Relaxed structures from a DFT study of Ca on Al's site in Al2SbAs (P-4m2)

They can include metastable forms and reference structures, such as a clean host or a free molecule. Learned potentials proposed many of the starting structures, and made any amorphous part.

A periodic cell (Al23As12CaSb12, charge +1), relaxed in DD-RSH-CAM:
48
Lattice="-4.1789 -8.3578 -5.9181 4.1789 -8.3578 5.9181 -8.3578 4.1789 5.9181" pbc="T T T"
As -6.446 -6.304 -2.896
Al -2.204 -12.446 -1.689
Al -2.12 -8.39 -1.688
Al -6.279 -8.383 -1.622
Al -2.015 -4.259 -1.558
Al -6.346 -4.272 -1.546
Sb -4.16 -8.387 -0.051
Sb -4.161 -4.186 -0.068
Sb -8.402 -4.146 0.036
Ca 0.002 -14.15 1.483
Al -8.333 -6.277 1.537
Al -4.09 -6.278 1.485
Al -0.026 -2.126 1.54
Al -4.215 -10.441 1.574
Al -4.116 -2.124 1.559
Al 0.038 -6.365 1.701
Al -8.266 -2.108 1.653
Al -0.02 -10.458 1.98
As -10.474 -6.247 2.829
As -6.169 -6.249 2.816
As -6.165 -2.101 2.942
As -2.062 -2.131 2.946
As -6.291 -10.439 2.98
As -2.078 -6.331 2.964
As -10.253 -2.112 3.023
As -2.198 -10.477 3.059
As 2.15 -10.475 3.055
Al -6.152 -8.275 4.215
Al -6.139 -4.213 4.225
Al -6.278 -12.567 4.308
Al -2.046 -4.208 4.305
Al -6.219 -0.025 4.308
Al -2.115 -8.373 4.384
Al 2.113 -8.376 4.381
Sb -8.355 -7.466 5.54
Sb -8.313 -4.456 5.764
Sb 0.001 -8.366 5.93
Sb -4.139 -4.191 5.916
Sb -8.292 -0.141 5.936
Sb -4.153 -0.037 5.925
Sb -8.331 4.137 5.892
Sb -4.206 -8.38 5.969
Sb 0.006 -4.216 5.957
Al -4.201 -6.266 7.508
Al -4.174 -2.101 7.508
Al -0.075 -6.31 7.557
As -2.15 -6.293 8.876
As -6.217 -2.112 8.932

A periodic cell (Al23As12CaSb12, net moment 1 μB), relaxed in DD-RSH-CAM:
48
Lattice="-4.1789 -8.3578 -5.9181 4.1789 -8.3578 5.9181 -8.3578 4.1789 5.9181" pbc="T T T"
As -6.627 -6.306 -2.833
Al -2.168 -12.535 -1.712
Al -6.338 -8.386 -1.592
Al -2.004 -8.378 -1.559
Al -6.391 -4.222 -1.573
Al -1.969 -4.195 -1.525
Sb -4.175 -8.354 -0.07
Sb -4.181 -4.202 -0.096
Sb -8.41 -4.147 0.06
Al -4.183 -10.457 1.513
Al -4.14 -6.266 1.514
Al -4.106 -2.119 1.533
Al -8.332 -6.273 1.587
Al 0.015 -6.271 1.588
Al -8.205 -2.08 1.635
Al 0.038 -1.944 1.576
Al 0.003 -10.491 1.665
Ca 0.029 -14.302 1.939
As -6.245 -10.478 2.907
As -2.13 -10.503 2.935
As -6.203 -6.255 2.893
As -2.082 -6.293 2.92
As -10.43 -6.223 2.929
As -2.052 -2.092 2.924
As 2.089 -10.507 2.978
As -6.127 -2.1 2.955
As -10.057 -2.102 3.162
Al -6.159 -8.365 4.204
Al -6.273 -12.549 4.298
Al -2.091 -8.39 4.276
Al 2.087 -8.391 4.311
Al -6.213 -4.196 4.293
Al -2.071 -4.191 4.269
Al -6.238 -0.007 4.315
Sb -8.344 -8.105 5.605
Sb -8.358 -12.409 5.851
Sb -4.157 -8.386 5.907
Sb -0.014 -8.376 5.883
Sb -8.285 -4.244 5.946
Sb -4.142 -4.196 5.9
Sb -0.003 -4.217 5.887
Sb -4.188 -0.038 5.969
Sb -8.277 0.066 5.992
Al -4.23 -6.285 7.484
Al -0.147 -6.3 7.491
Al -4.19 -2.128 7.517
As -2.186 -6.287 8.865
As -6.274 -2.136 8.864

A periodic cell (Al23As12CaSb12, charge -1), relaxed in DD-RSH-CAM with forces of up to 0.16 eV/Å left:
48
Lattice="-4.1789 -8.3578 -5.9181 4.1789 -8.3578 5.9181 -8.3578 4.1789 5.9181" pbc="T T T"
Ca -4.168 -6.25 -3.939
As -6.692 -6.277 -2.802
Al -2.086 -12.509 -1.637
Al -6.37 -8.368 -1.581
Al -6.393 -4.175 -1.589
Al -1.969 -8.356 -1.538
Al -1.987 -4.161 -1.531
Sb -4.182 -8.338 -0.078
Sb -4.195 -4.19 -0.084
Sb -8.412 -4.133 0.051
Al -4.211 -10.443 1.521
Al -4.174 -6.258 1.532
Al -4.114 -2.1 1.535
Al -0.016 -10.519 1.557
Al 0.014 -6.266 1.595
Al -8.341 -6.248 1.599
Al -8.214 -2.058 1.623
Al 0.059 -2.009 1.56
As -6.264 -10.454 2.929
As -2.132 -10.47 2.907
As 2.045 -10.498 2.945
As -6.229 -6.254 2.928
As -2.099 -6.266 2.92
As -2.052 -2.072 2.92
As 2.07 -6.285 2.976
As -10.424 -6.22 2.962
As -6.136 -2.091 2.954
As -10.033 -2.073 3.186
Al -6.285 -12.557 4.291
Al -2.11 -8.374 4.265
Al 2.074 -8.404 4.286
Al -6.268 -8.348 4.28
Al -6.244 -4.179 4.312
Al -2.088 -4.167 4.276
Al -6.254 0 4.319
Sb -8.358 -8.328 5.799
Sb -4.176 -8.371 5.888
Sb -0.026 -8.369 5.867
Sb -4.16 -4.183 5.909
Sb -0.01 -4.192 5.874
Sb -8.282 -4.206 5.989
Sb -8.292 0.033 5.992
Sb -4.211 -0.025 5.987
Al -4.252 -6.286 7.486
Al -0.164 -6.286 7.464
Al -4.211 -2.119 7.539
As -2.192 -6.288 8.85
Sb -4.199 -4.191 11.73

A periodic cell (Al23As12CaSb12, net moment 1 μB), relaxed in DD-RSH-CAM:
48
Lattice="-4.1789 -8.3578 -5.9181 4.1789 -8.3578 5.9181 -8.3578 4.1789 5.9181" pbc="T T T"
Ca -4.15 -6.202 -3.831
As -6.703 -6.277 -2.817
Al -2.132 -12.535 -1.658
Al -6.38 -8.361 -1.585
Al -6.408 -4.187 -1.585
Al -1.979 -8.358 -1.524
Al -1.991 -4.166 -1.512
Sb -4.193 -8.331 -0.087
Sb -4.207 -4.195 -0.09
Sb -8.416 -4.132 0.066
Al -4.201 -10.439 1.5
Al -4.175 -6.26 1.526
Al -4.116 -2.105 1.528
Al -0.015 -10.551 1.638
Al -8.341 -6.255 1.598
Al 0.003 -6.271 1.596
Al -8.2 -2.054 1.624
Al 0.056 -1.966 1.628
As -6.257 -10.454 2.902
As -2.147 -10.479 2.919
As -6.231 -6.257 2.921
As -2.103 -6.27 2.913
As -2.065 -2.067 2.926
As 2.064 -10.502 2.972
As 2.073 -6.293 2.954
As -10.41 -6.217 2.978
As -6.13 -2.089 2.954
As -9.994 -2.076 3.212
Al -6.215 -8.363 4.245
Al -6.248 -12.534 4.271
Al -2.109 -8.371 4.261
Al 2.042 -8.383 4.287
Al -6.234 -4.183 4.299
Al -2.092 -4.172 4.267
Al -6.248 0.007 4.311
Sb -8.35 -8.337 5.745
Sb -4.168 -8.368 5.896
Sb -0.039 -8.367 5.877
Sb -4.16 -4.184 5.901
Sb -0.022 -4.197 5.874
Sb -8.276 -4.257 5.981
Sb -4.215 -0.021 5.984
Sb -8.287 0.075 5.993
Al -4.255 -6.276 7.482
Al -0.184 -6.282 7.466
Al -4.206 -2.12 7.521
As -2.208 -6.278 8.856
Sb -4.187 -4.129 11.714
